Computed values

Calculations on α-LiFeO2-type LiInO2 (at p = 5 GPa) with DFT (PBEsol) yield a lowest Γ-point phonon frequency excluding acoustic modes (imaginary reported as negative) of 143.1 cm⁻¹, an orientationally averaged electronic relative permittivity εr,∞ of 4.388, a mean long-wavelength refractive index of 2.095 and a birefringence (ne − no) of -0.028.